At the PBEsol level, a single W adatom on Al(111) with Ta in a quarter of its top layer (remark: the same calculation in r2SCAN+rVV10 missed its lab check on metal adatoms; the adatom is metastable, as it's lower once it enters or rearranges the surface; the added element's arrangement is assumed) shows an atomic adsorption energy with respect to the isolated atom (negative means binding) of -5.152 eV. At the r²SCAN+rVV10 level, a single W adatom on W(110) with Ag in a quarter of its top layer (remark: this method missed its lab check on metal adatoms; the added element's arrangement is assumed) shows an atomic adsorption energy with respect to the isolated atom (negative means binding) of -6.932 eV. At the r²SCAN+rVV10 level, an individual indium atom adsorbed on TiN(111) with a full oxygen adlayer continuing the nitrogen sublattice (remark: this method missed its lab check on metal adatoms; an idealized termination) shows an atomic adsorption energy with respect to the isolated atom (negative means binding) of -2.765 eV. At the RPBE level, a single Ru adatom on Pt(111) with a quarter monolayer of I (remark: the same calculation in r2SCAN+rVV10 missed its lab check on metal adatoms; the adatom is only metastable, as it can enter the surface; the adatom is metastable, as it's lower once it enters or rearranges the surface; functionals disagree on its spin; the added element's arrangement is assumed) shows an atomic adsorption energy with respect to the isolated atom (negative means binding) of -4.699 eV. According to r²SCAN+rVV10, a single C adatom on uncoated ZrN(100) (remark: not checked against measurements; the program warned about an electronic state) has an atomic adsorption energy with respect to the isolated atom (negative means binding) of -6.304 eV. According to RPBE, a single Fe adatom on Rh(100) (remark: the same calculation in r2SCAN+rVV10 missed its lab check on metal adatoms) has an atomic adsorption energy with respect to the isolated atom (negative means binding) of -4.118 eV. At the r²SCAN+rVV10 level, Ga_1 on monolayer MoSe2 (remark: this method missed its lab check on metal adatoms; may depend on the cell and k-mesh) shows an atomic adsorption energy with respect to the isolated atom (negative means binding) of -1.224 eV. At the PBEsol level, a single Pt adatom on 1.5% biaxially tensile-strained Au(111) (remark: the same calculation in r2SCAN+rVV10 missed its lab check on metal adatoms) shows an atomic adsorption energy with respect to the isolated atom (negative means binding) of -4.531 eV. According to RPBE, Mn_1 on Nb(100) (remark: the same calculation in r2SCAN+rVV10 missed its lab check on metal adatoms; functionals disagree on its spin) has an atomic adsorption energy with respect to the isolated atom (negative means binding) of -3.196 eV. At the r²SCAN+rVV10 level, B_1 on Ag(100) (remark: not checked against measurements) shows an atomic adsorption energy with respect to the isolated atom (negative means binding) of -4.235 eV. According to HSE06+D3(BJ)//r²SCAN+rVV10, H_1 on monolayer WS2 (remark: not checked against measurements) has an atomic adsorption energy with respect to the isolated atom (negative means binding) of -0.407 eV. According to RPBE, a single Ti adatom on 1.5% biaxially tensile-strained Cu(100) (remark: the same calculation in r2SCAN+rVV10 missed its lab check on metal adatoms) has an atomic adsorption energy with respect to the isolated atom (negative means binding) of -3.120 eV. At the PBEsol level, a single Mo adatom on monolayer h-BN under 3% of biaxial tension (remark: the same calculation in r2SCAN+rVV10 missed its lab check on metal adatoms; a closer site of lower spin may have been missed) shows an atomic adsorption energy with respect to the isolated atom (negative means binding) of -0.204 eV. According to HSE06+D3(BJ)//r²SCAN+rVV10, a single Nb adatom on uncoated InAs(110) (remark: the same calculation in r2SCAN+rVV10 missed its lab check on metal adatoms; the adatom is metastable, as it's lower once it enters or rearranges the surface; it lies within the top layers, so is no ordinary adatom; functionals disagree on its spin) has an atomic adsorption energy with respect to the isolated atom (negative means binding) of -3.673 eV. At the r²SCAN+rVV10 level, a single Nb adatom on uncoated RuAl(110) (remark: this method missed its lab check on metal adatoms; the program warned about an electronic state; the slab's magnetism may be an artefact) shows an atomic adsorption energy with respect to the isolated atom (negative means binding) of -6.326 eV. According to rev-vdW-DF2, an isolated Zn adatom on H-terminated Si(100)-(2×1) (one H per dimer atom) (remark: the same calculation in r2SCAN+rVV10 missed its lab check on metal adatoms) has an atomic adsorption energy with respect to the isolated atom (negative means binding) of -0.157 eV. According to RPBE, a single Hf adatom on bare CoSi2(111), ending in a Si-Co-Si trilayer (remark: the same calculation in r2SCAN+rVV10 missed its lab check on metal adatoms) has an atomic adsorption energy with respect to the isolated atom (negative means binding) of -6.716 eV. At the HSE06+D3(BJ)//r²SCAN+rVV10 level, Re_1 on monolayer MoS2 (remark: the same calculation in r2SCAN+rVV10 missed its lab check on metal adatoms; the adatom is metastable, as it's lower once it enters or rearranges the surface) shows an atomic adsorption energy with respect to the isolated atom (negative means binding) of -1.769 eV. According to RPBE, Ge_1 on Mo(211) (remark: not checked against measurements) has an atomic adsorption energy with respect to the isolated atom (negative means binding) of -4.895 eV. At the RPBE level, a single Co adatom on the Ta_0.75Si_0.25 top layer of Ta(110) (remark: the same calculation in r2SCAN+rVV10 missed its lab check on metal adatoms; the adatom is metastable, as it's lower once it enters or rearranges the surface; probably depends on the cell's size; the added element's arrangement is assumed) shows an atomic adsorption energy with respect to the isolated atom (negative means binding) of -4.537 eV. According to PBEsol, Hf_1 on Mg(0001) (remark: the same calculation in r2SCAN+rVV10 missed its lab check on metal adatoms; a lower site may have been missed; the adatom is partly embedded, or the surface buckles under it) has an atomic adsorption energy with respect to the isolated atom (negative means binding) of -2.960 eV. According to RPBE, a single Mn adatom on Ti(0001) (remark: the same calculation in r2SCAN+rVV10 missed its lab check on metal adatoms; functionals disagree on its spin) has an atomic adsorption energy with respect to the isolated atom (negative means binding) of -2.788 eV. According to PBEsol, an adsorbed H monomer on clean ZrO2(-111) (monoclinic phase) (remark: not checked against measurements) has an atomic adsorption energy with respect to the isolated atom (negative means binding) of -1.559 eV. At the r²SCAN+rVV10 level, a single Cr adatom on Re(0001) (remark: this method missed its lab check on metal adatoms; functionals disagree on its spin) shows an atomic adsorption energy with respect to the isolated atom (negative means binding) of -3.031 eV.